First-principles data

When ZrSe2 (space group Fd-3m, No. 227) is calculated with optB86b-vdW, the energy of formation is -1.36 eV per atom.
When Cd2Sr2As3 (space group C2/m, No. 12) is calculated with r²SCAN+rVV10, the energy of formation is -0.93 eV per atom.
We ran r2SCAN on Nb2Zr2SrBa3O12 (space group P-3, No. 147) and found that its energy of formation is -3.24 eV per atom.
We ran r2SCAN on Ta8C7 (space group P-3m1, No. 164) and found that its energy of formation is -0.70 eV per atom.
When Gd2O3 (space group R-3c, No. 167) is calculated with r2SCAN, the energy of formation is -3.67 eV per atom. Experimentally, Gd2O3 (body-centred cubic, Ia-3) has a formation enthalpy of -433.9 kcal/mol (298.15 K).
When TiGe2NbO6 (space group P1, No. 1) is calculated with r2SCAN, the energy of formation is -2.26 eV per atom.
When CuYBaSe3 (space group Pnma, No. 62) is calculated with r2SCAN, the energy of formation is -1.81 eV per atom.
We ran r2SCAN on SnIr2Ti2S (space group I-42d, No. 122) and found that its energy of formation is -0.75 eV per atom.